Task: estimate the LAK on r²SCAN geometries result for a Ga atom (with a share of the trapped electrons; neighbours O at 1.96, 2.04, 2.10 and 2.20 Å; nearest metal In at 2.74 Å; 3.24 Å from the defect) at interstitial H (charge -1; as a hydroxyl; nearest metals Ga at 2.5 Å, Ga at 2.7 Å, In at 2.8 Å, Ga at 3.2 Å and Zn at 3.2 Å) in amorphous InGaZnO4 (remark: such values missed their lab check; a learned potential made the glass; it may ionize in a larger cell; metals trap two of the electrons, and in HSE06 such forms are almost never as stable as charge +1; includes a lasting rearrangement of the glass).
Answer: quadrupole coupling C_Q of ⁷¹Ga -19.4 MHz and field-gradient asymmetry η 0.20